Simulation summary

rhombohedral CoH₆NaRb₃ in R3̄m, No. 166 by r2SCAN => cell volume per atom 21.0 Å³ per atom
orthorhombic CALYO (CaYAlO₄) in Cmc2₁, No. 36 by r2SCAN => cell volume per atom 11.2 Å³ per atom
triclinic F₅Mn₂O in P1, No. 1 by HSE06 => cell volume per atom 12.0 Å³ per atom
monoclinic Se₃Tl₂Zr in P2₁/m, No. 11 by r2SCAN+rVV10 => ΔH_f -1.05 eV/atom